According to r²SCAN+rVV10, neutral antisite vanadium on the Sc sublattice in F₆ScV (No. 225) (32-atom supercell, referenced to the pure elements) (remark: doubtful: the cells may be in different spin or electronic states, so their differences needn't come from the stated change) has an E_f of 3.9 eV. According to PET-MAD-S 1.6 (machine-learned potential), a neutral C vacancy in Zr4AlC2Sb (P-6m2) (32-atom cell, from the pure elements) has an E_f of 3.3 eV. According to GGA-PBEsol, a neutral Ga monovacancy (V_Ga) in ordered In₀.₇₅Ga₀.₂₅Sb (No. 121) (40-atom supercell, referenced to the pure elements) (remark: doubtful) has an E_f of 1.9 eV. According to r2SCAN meta-GGA, a neutral O vacancy (site 2 of 3) in AgGeAsO5 (C2/c) (32-atom cell, from the pure elements) has an E_f of 2.1 eV. At the GGA-PBEsol level, neutral antisite Hf on the In sublattice (Hf_In) in HfInPd₂ (No. 123) (32-atom supercell, referenced to the pure elements) shows an E_f of 0.0 eV. At the r²SCAN+SOC level, neutral antisite Ru on the B sublattice (Ru_B) in BRu₃Ta (No. 221) (40-atom supercell, referenced to the pure elements) (remark: doubtful: it includes the strain energy of another functional's geometry) shows an E_f of 7.1 eV. According to vdW-DF, a neutral Nb-on-S antisite (site 4 of 4) in HfZrNb2S8 (C2/m) (24-atom cell, from the pure elements) (remark: doubtful: it includes the strain energy of another functional's geometry) has an E_f of 3.4 eV. At the GGA-PBEsol level, a neutral In vacancy in InAs (P42/mnm) (32-atom cell, In-rich) (remark: doubtful) shows an E_f of 3.3 eV. According to r2SCAN meta-GGA, a neutral O interstitial in V8Ni (I4/mmm) (27-atom cell, V-rich) has an E_f of -3.8 eV. At the HSE06 hybrid DFT level, neutral antisite Se on the Sb sublattice (Se_Sb) in a sheet of Bi₄Sb₂SeTe₈ (30-atom supercell, referenced to the pure elements) (remark: doubtful: it includes the strain energy of another functional's geometry) shows an E_f of 1.4 eV. At the PBEsol+D3(BJ) level, the neutral S self-interstitial (Sᵢ) in Hg₄S₂SeTe (No. 25) (32-atom supercell, referenced to the pure elements) (remark: doubtful: it includes the strain energy of another functional's geometry) shows an E_f of 0.7 eV. According to r2SCAN meta-GGA, neutral antisite N on the P sublattice (N_P) (next to 4 Al) in Al₂Ga₃N₂P₃ (No. 119) (50-atom supercell, referenced to the pure elements) has an E_f of -1.3 eV. According to OFR2, a neutral O interstitial defect (Oᵢ) in Hf₄In₅Mg (No. 123) (40-atom supercell, referenced to the pure elements) (remark: doubtful: it includes the strain energy of another functional's geometry) has an E_f of -3.7 eV. At the r2SCAN meta-GGA level, a neutral Al-on-Mg antisite (14-fold site) in Mg4La5Al (P4/mmm) (40-atom cell, from the pure elements) shows an E_f of -0.6 eV. At the GGA-PBEsol level, a neutral Ag monovacancy (V_Ag) in Ag₂CaZn₂ (No. 139) (25-atom supercell, referenced to the pure elements) shows an E_f of 0.9 eV. According to PET-OMAD-S (machine-learned potential), a neutral La vacancy in rock-salt LaSb (Fm-3m) (32-atom cell, Sb-rich) has an E_f of 1.8 eV. According to r2SCAN meta-GGA, a neutral Co vacancy in Ru2CoNi2Al3 (R3m) (32-atom cell, from the pure elements) has an E_f of 1.2 eV. According to r²SCAN+rVV10, a neutral O monovacancy (V_O) (next to 1 H) in As₂CuFe₂H₂O₁₀ (No. 2) (34-atom supercell, referenced to the pure elements) (remark: not the ground state; doubtful: it includes the strain energy of another functional's geometry) has an E_f of 3.7 eV. At the GGA-PBEsol level, a neutral P-on-Pt antisite (11-fold site) in Pt5CdP (P4/mmm) (28-atom cell, from the pure elements) shows an E_f of 0.7 eV. At the PET-OMat-S (machine-learned potential) level, neutral antisite vanadium on the Ta sublattice (site 2 of 3) in C₂TaV (No. 99) (48-atom supercell, referenced to the pure elements) shows an E_f of 0.4 eV. At the GGA-PBEsol level, a neutral K monovacancy (V_K) in CrF₅K₂O (No. 15) (36-atom supercell, referenced to the pure elements) shows an E_f of 4.7 eV. At the HSE06 hybrid DFT level, neutral antisite Ba on the Ga sublattice (Ba_Ga) in Al₄Ba₂GaSi₃ (No. 115) (40-atom supercell, referenced to the pure elements) (remark: doubtful: it includes the strain energy of another functional's geometry) shows an E_f of 3.7 eV. At the r²SCAN+D3(BJ)-ATM level, a neutral Ag monovacancy (V_Ag) (site 1 of 10) in Ag₁₀In₃Sb₂Sn (No. 6) (32-atom supercell, referenced to the pure elements) (remark: doubtful: it includes the strain energy of another functional's geometry) shows an E_f of 0.6 eV. At the SevenNet-0+D3(BJ) (machine-learned potential) level, a neutral Br monovacancy (V_Br) in HgC₄N₂H₄Br₂ (No. 12) (26-atom supercell, referenced to the pure elements) (remark: doubtful: it relaxed to a cell whose proportions differ from the given one's by over 8%) shows an E_f of 1.1 eV.